First-principles data

A neutral Te vacancy in Y8CTe3S3 in R-3m (30-atom cell, from the pure elements) was studied in DFT (PBEsol), where its formation enthalpy equals 3.39 eV.